When the B1 MgO(0 0 1) surface (film thickness 16.8 Å) is calculated with PBE+D3, the electron affinity χ is 1.09 eV. As measured, MgO (Fm-3m) has an electron affinity of 1.2 eV.